{"compound": "heterobilayer of ZrSSe over HfSe2, stacked AbC CaB, with atomic planes S, Zr, Se from the bottom up in the upper layer", "system": "stacking listed bottom to top, anions in uppercase, layers strained to a common in-plane lattice constant", "method": "HSE06-D3(BJ) on r2SCAN+rVV10 geometries", "remark": "not checked against measurements; sensitive to the layer spacing, which this method didn't relax", "E − E(AbC AbC) [meV per unit cell]": 128.36}
{"compound": "bilayer of HfSSe (Se-Hf-S from the bottom) on HfSSe (S-Hf-Se from the bottom) with its upper layer shifted 5/6 of the cell's long diagonal from AbC CaB stacking", "system": "labels start at the bottom plane, capital letters mark anions, AbC AbC stacking sits at 1/3", "method": "r2SCAN+rVV10", "remark": "not checked against measurements", "E − E(AbC AbC) [meV per unit cell]": 53.91, "vertical separation between the closest atomic planes of neighboring layers [angstrom]": 3.517}